Calculations on Ca6TaO8 [Fm-3m] with DFT-r2SCAN yield a cell volume per atom of 14.2 Å^3/atom. With DFT-r2SCAN, we obtain for Eu5Pt2 [C2/c] an enthalpy of formation of -0.74 eV atom⁻¹. Calculations on Hf2Zr2O [P4/mmm] with r2SCAN+rVV10 yield a density ρ of 10.08 g cm⁻³, an energy relative to competing phases of 54 meV atom⁻¹, an E_coh of 6.83 eV atom⁻¹ and a total density of states (TDOS) at E_F of 0.66 per eV per atom. Calculations on Th3IrSe2 [C2/m] with RPBE yield a RPBE adsorption energy of N of -1.47 eV. With DFT-r2SCAN, we obtain for Ti5Se4(210) [I4/m] a WF of 3.60 eV. Calculations on PtCd8Zn7Si16P32 [I-4] with DFT-HSE06 yield a calculated bandgap energy of 1.05 eV. With DFT-r2SCAN, we obtain for TlScS2 [P63/mmc] a bulk modulus K of 56 GPa. Calculations on PrY7Ta24N48 [Cm] with r2SCANh (remark: 4f moments left out) yield a magnetic moment of 0.00 μ_B/atom.